We ran revPBE+D3(BJ) on Al4Sb3As [P-43m] (remark: doubtful: it includes the strain energy of another functional's geometry) and found that its energy relative to the composition-weighted average of AlAs and AlSb in their F-43m forms is 22.27 meV atom⁻¹.